Calculated properties

We ran HSE06 on a Pd-for-Zn substitution (Pd_Zn) in ordered ZnSe0.25S0.75 (space group P-43m) (alloy with an ordered atomic arrangement) and found that its distance from the Pd atom to its nearest neighbour, S (charge +1) is 2.36 Å, its displacement of the Pd atom from the lattice site (charge +1) is 0.04 Å, its distance from the Pd atom to its nearest neighbour, S (charge 0) is 2.37 Å, its displacement of the Pd atom from the lattice site (charge 0) is 0.24 Å, its distance from the Pd atom to its nearest neighbour, S (charge -1) is 2.34 Å and its displacement of the Pd atom from the lattice site (charge -1) is 0.41 Å.